Within r2SCAN, the (010) LaTaON2 surface (space group Pna2_1) is found to have a surface energy per unit area of 1.44 J/m^2.

FeCoAu2 (space group P4mm) was studied in r2SCAN, where its maximum local moment m_max equals 3.16 μ_B and its absolute value of the spin polarization at EF equals 15 %.

Al2RuO5 (space group C2/c) was studied in r2SCAN, where its mass density equals 5.29 g/cm3, its decomposition energy ΔEd (compound minus competing phases) equals 20 meV per atom, its cohesive energy Ec equals 5.96 eV/atom and its electronic density of states at the Fermi level N(EF) equals 0.16 per eV per atom.

Within r2SCAN, TaCr2C2P (space group P63/mmc) is found to have a net magnetic moment μ of 0.69 Bohr magnetons per atom.

NbCoC (space group P4/nmm) was studied in r2SCAN, where its maximum local moment m_max equals 1.85 μ_B, its μ0M equals 0.00 T, its absolute value of the spin polarization at EF equals 0.00 % and its energy gain of the FM state over the most stable alternative spin configuration equals -5 meV per magnetic atom.

Ba4CuInBi4 (space group Pm) was studied in r2SCAN, where its net magnetic moment μ equals 0.00 Bohr magnetons per atom.

Within r2SCAN, Ca2Mg2OF6 (space group Fd-3m) is found to have a shear modulus μ of 55 GPa and an elastic modulus (E) of 138 GPa.

the (001) Ti3Nb2Fe3Ru2Sb5 surface (space group Imm2) was studied in PBEsol, where its surface energy per unit area equals 1.85 J/m^2.

the (111) LiCuTe surface (space group F-43m) was studied in r²SCAN+rVV10, where its surface energy per unit area equals 0.37 J/m^2.

RuSiO4 (space group I4_1md) was studied in HSE06, where its mean AM spin splitting at the HSE06 level equals 0.126 eV.

Within r2SCAN, TaMo2C2 (space group C2/m) is found to have a cell volume per atom of 12.1 Å3/atom.

NaMn2O4 (space group Pnma) was studied in r²SCAN+U, where its bulk elastic modulus equals 119 GPa.

Within anisotropic Eliashberg theory in PBEsol, CoP (space group Pnma) is found to have a critical temperature within the anisotropic Migdal–Eliashberg formalism of 0.0 K.

CoMn2O5(OH) (space group Pmn2_1) was studied in r2SCAN, where its net magnetic moment μ equals 0.00 Bohr magnetons per atom.

Within r2SCAN, Cu2Te (space group P-3m1) is found to have a formation energy per atom of -0.05 eV/atom. As measured, Cu2Te (phase not stated) has a formation enthalpy of -10 kcal/mol (298 K).

the (102) paramontroseite VO2 surface (space group Pnma) was studied in r2SCAN, where its surface energy per unit area equals 0.61 J/m^2.